RbVN₂ (#122) by PBE -> mass per unit volume 3.88 g/cm³, cohesive energy per atom 4.93 eV/atom